DFT results

We ran DFT-LDA on WNiAl2 intermetallic [Fm-3m, no. 225] and found that its D(E) averaged from about 0.2 eV below to about 0.2 eV above EF is 0.784 states/eV per atom and its mean Fermi speed is 3.860 10⁵ m/s.

When Ag2CuAl [P4/mmm] (at 4 GPa) is calculated with PBE+D3(BJ), the D(E) averaged from about 0.2 eV below to about 0.2 eV above EF is 0.281 states/eV per atom and the mean Fermi speed is 11.06 10⁵ m/s.

When stannite copper cobalt tin selenide is calculated with GGA-PBE, the D(E) averaged from about 0.2 eV below to about 0.2 eV above EF is 0.442 states/eV per atom, the spin polarisation of the electronic states near the Fermi level is -32.82 % and the largest single-site spin moment (m_max) is 1.866 μ_B.

We ran DFT-LDA on alpha-AuTi3 [Pm-3m, no. 221] and found that its D(E) averaged from about 0.2 eV below to about 0.2 eV above EF is 1.588 states/eV per atom.

We ran DFT-LDA on molybdenum rhenium telluride (MoReTe4) [P-6m2, no. 187] and found that its D(E) averaged from about 0.2 eV below to about 0.2 eV above EF is 0.609 states/eV per atom and its largest single-site spin moment (m_max) is 0.000 μ_B.

When Ti3NbSi2Ge2 [Pmmm, no. 47] (at 16 GPa) is calculated with SCAN, the D(E) averaged from about 0.2 eV below to about 0.2 eV above EF is 0.512 states/eV per atom.

We ran DFT-LDA on tin germanide (SnGe) [Imm2, no. 44] (biaxial ε∥ = +1%, (010) plane) (remark: doubtful) and found that its D(E) averaged from about 0.2 eV below to about 0.2 eV above EF is 0.131 states/eV per atom.

When tin molybdenum germanide (Sn2Mo3Ge5) [I-4m2, no. 119] is calculated with GGA-PBEsol, the D(E) averaged from about 0.2 eV below to about 0.2 eV above EF is 0.803 states/eV per atom.